Task: estimate the r²SCAN+U result for NaLaCoWO6 in P21.
Answer: r.m.s. amplitude of vibration of cobalt parallel to the a axis at 298 K 0.068 angstrom, r.m.s. amplitude of vibration of cobalt parallel to the b axis at 298 K 0.070 angstrom, rms displacement of Co along c at 298 K 0.070 angstrom, r.m.s. amplitude of vibration of tungsten parallel to the a axis at 298 K 0.059 angstrom, r.m.s. amplitude of vibration of tungsten parallel to the b axis at 298 K 0.060 angstrom and rms displacement of W along c at 298 K 0.061 angstrom

Q: What does DFT (r2SCAN) give for ZnPt3O6 in Cmmm, no. 65?
A: The r.m.s. amplitude of vibration of zinc parallel to the a axis at 298 K is 0.109 angstrom, the r.m.s. amplitude of vibration of zinc parallel to the b axis at 298 K is 0.083 angstrom, the rms displacement of Zn along c at 298 K is 0.077 angstrom, the r.m.s. amplitude of vibration of platinum parallel to the a axis at 298 K is 0.048 angstrom, the r.m.s. amplitude of vibration of platinum parallel to the b axis at 298 K is 0.051 angstrom and the rms displacement of Pt along c at 298 K is 0.053 angstrom.

Q: What does DFT (r2SCAN) give for Zn2GaTaN4 in Pmn2_1, no. 31?
A: The r.m.s. amplitude of vibration of zinc parallel to the a axis at 298 K is 0.077 angstrom, the r.m.s. amplitude of vibration of zinc parallel to the b axis at 298 K is 0.073 angstrom, the rms displacement of Zn along c at 298 K is 0.077 angstrom, the r.m.s. amplitude of vibration of gallium parallel to the a axis at 298 K is 0.062 angstrom, the r.m.s. amplitude of vibration of gallium parallel to the b axis at 298 K is 0.066 angstrom and the rms displacement of Ga along c at 298 K is 0.068 angstrom.

Task: estimate the DFT (r2SCAN) result for CsCdP3O9 in Pnma.
Answer: r.m.s. amplitude of vibration of cesium parallel to the a axis at 298 K 0.150 angstrom, r.m.s. amplitude of vibration of cesium parallel to the b axis at 298 K 0.153 angstrom, rms displacement of Cs along c at 298 K 0.116 angstrom, r.m.s. amplitude of vibration of cadmium parallel to the a axis at 298 K 0.102 angstrom, r.m.s. amplitude of vibration of cadmium parallel to the b axis at 298 K 0.093 angstrom and rms displacement of Cd along c at 298 K 0.091 angstrom